DFT results

PBEsol on HSE06 geometries predicts that the lanthanum-nitrogen pair (La$_\text{Hf}$–N$_\text{O}$) in Hf1 O4 Zr1 (#7) (polar orthorhombic phase, Hf and Zr in alternate (001) planes, charge +1, spin 1/2, on the O site with 2 Hf and 2 Zr at a mean 2.19 Å, about C1 symmetry, nucleus: O with 2 Hf at 2.03 to 2.21 Å and 1 Zr at 2.13 Å, 2.64 Å from the atom with the most spin) (remark: this charge is never the stable one) has a ¹⁷O isotropic hyperfine coupling constant of -5.06 MHz, a ¹⁷O dipolar hyperfine coupling T (A∥ = a$_{iso}$ + 2T) of -5.94 MHz, a C$_{Q}$(¹⁷O) of 1.41 MHz and a spin-up minus spin-down electron count in the atom's Voronoi cell of 0.039 electrons.
PBEsol on HSE06 geometries predicts that Ga on Si's site next to interstitial Na in α-quartz SiO2 (P3221) (charge +1, spin 1/2, about C1 symmetry, nucleus: O with 2 Si at 1.60 to 1.63 Å, 2.54 Å from the atom with the most spin) (remark: HSE06, which gave the structure, may spread the hole too far) has a ¹⁷O isotropic hyperfine coupling constant of -7.57 MHz, a ¹⁷O dipolar hyperfine coupling T (A∥ = a$_{iso}$ + 2T) of -16.0 MHz, a C$_{Q}$(¹⁷O) of -4.35 MHz and a spin-up minus spin-down electron count in the atom's Voronoi cell of 0.096 electrons.
r²SCAN on HSE06 geometries gives Si on Al's site next to interstitial H in θ-Al2O3 (C2/m) (charge +1, spin 1/2, on the Al site with 4 O at a mean 1.77 Å, about C1 symmetry, nucleus: O with 1 Si at 1.66 Å and 2 Al at 1.81 to 1.91 Å, 2.47 Å from the atom with the most spin) (remark: this charge is never the stable one; in a test radical the isotropic part was over 25% off the all-electron value) a ¹⁷O isotropic hyperfine coupling constant of -43.8 MHz and a ¹⁷O dipolar hyperfine coupling T (A∥ = a$_{iso}$ + 2T) of -8.84 MHz.
HSE06 hybrid DFT predicts that a palladium-on-tin substitution in rutile SnO$_{2}$ (#136) (charge -1, spin 1/2, about C2h symmetry, nucleus: O with 2 Sn at 1.99 to 2.00 Å and 1 Pd at 2.19 Å, 2.19 Å from the atom with the most spin, mean of 2 alike) has a ¹⁷O isotropic hyperfine coupling constant of -95.8 MHz, a ¹⁷O dipolar hyperfine coupling T (A∥ = a$_{iso}$ + 2T) of -19.9 MHz, a C$_{Q}$(¹⁷O) of 6.67 MHz, a η of 0.53, a spin-up minus spin-down electron count in the atom's Voronoi cell of 0.124 electrons and a s-projected spin magnetization within the atom's PAW sphere of 0.012 electrons.